crystal	space group	case	method	remark	result	experiment
polar orthorhombic ZrO2	-	Y dopant on a Zr site, substituted fraction x = 1/8	DD-RSH-CAM	-	computed widest gap near the Fermi level 3.574 eV; computed gap between filled and empty levels 2.678 eV; net spin moment of the cell 1 μB; largest spin moment on one atom 0.542 μB	undoped ZrO2 (phase not stated): band gap = 5.8 eV (indirect)
TiMo6Al	Pm-3	Ge substituting for Al, 1 in 4	PBEsol	-	density of states within about 0.4 eV of the Fermi level 0.694 states/eV per atom	-
ScPd2Ga	#225	(110) facet, d_slab = 20.0 Å	SevenNet-l3i5 (machine-learned potential)	-	surface energy 0.93 J/m2	-
pyrite-type PtN2	-	Zn dopant on a N site, substituted fraction x = 1/16	r2SCAN	doubtful	substitution energy 4.73 eV	-
Hf3GaC2	P63/mmc	-	TASK	-	density of states within about 0.4 eV of the Fermi level 0.196 states/eV per atom	-
ZrNi2Cu	#139	(100) facet, d_slab = 7.6 Å	BEEF-vdW	doubtful: it includes the strain energy of another functional's geometry	surface energy 1.93 J/m2	-
CaCl2-type PtO2	-	(100) facet, d_slab = 11.2 Å	PBEsol	-	surface energy 1.72 J/m2	-
Ga2GeS	#122	(110) facet, d_slab = 7.9 Å	PBEsol	-	computed band gap 0.90 eV	-
Ti4AlN3 MAX phase	-	C dopant on a N site (site 1 of 2), dopant: C, 16.7%	PBEsol	-	computed gap between filled and empty levels 0.000 eV	-
SnGe2Si9	R3	N substituting for Ge (site 2 of 2), 1 in 8	LDA	-	net spin moment of the cell 0.976 μB; largest spin moment on one atom 0.365 μB	-
Pt3Ir2Al	#65	-	r2SCAN	-	lattice constant a 3.862 Å; lattice constant b 11.63 Å; lattice constant c 7.811 Å; density 18.86 g/cm³; mean distance to the nearest neighbour 2.675 Å; mean distance from Al to its 12 nearest neighbours 2.734 Å	-
Sc3Co2In4	#174	Mn dopant on a Co site (6-fold site), substituted fraction x = 1/6	r2SCAN+rVV10	-	substitution energy 0.12 eV	-
NbMo2	#164	(10-10) facet, d_slab = 15.5 Å	r2SCAN	-	computed band gap 0.00 eV	-
Li3IrO4	P-1	-	N12-SX	-	computed gap between filled and empty levels 1.990 eV; largest spin moment on one atom 1.208 μB	-
SrGa2S2Se2	#66	neutral antisite S on the Se sublattice, relative to the pure elements, supercell of 42 atoms	r2SCAN	-	formation energy -0.26 eV	-
ZrVAg	#129	(110) facet, d_slab = 8.6 Å	PBEsol	-	surface energy 1.82 J/m2	-